First-principles data

O interstitial in amorphous In-Ga-O (In:Ga = 1:2), site where the 0 charge state forms a peroxide anion, each O coordinated to two Ga, at 1.88 and 2.12 Å for one O and 2.00 and 2.01 Å for the other | DFT-r2SCAN (remark: a learned potential made the glass; not checked against measurements, and a related check on crystals missed; the RPA puts such levels lower in energy; one site in one model; includes a lasting rearrangement of the glass) | (0/-2) CTL below the CBM 1.34 eV
interstitial O2 in a-In2O3, site next to a void, relaxing at q = 0 to triplet O2 with no O–metal bonds | HSE06 (relaxed in HSE06) (remark: a learned potential made the glass; not checked against measurements, and a related check on crystals missed; one site in one model) | (0/-1) CTL below the CBM 0.36 eV